When BaIn2Al2 (I4/mmm, #139) (pair: Al In) is calculated with PET-MAD, in a cluster expansion on structures that the potential relaxed and DFT didn't, the chemical ordering energy from a cluster expansion fitted to a machine-learning potential is 3 meV/atom.

When Pt2Zn (I4/mmm) is calculated with PET-MAD, in a cluster expansion on structures that the potential relaxed and DFT didn't, the chemical ordering energy from a cluster expansion fitted to a machine-learning potential is 26 meV/atom.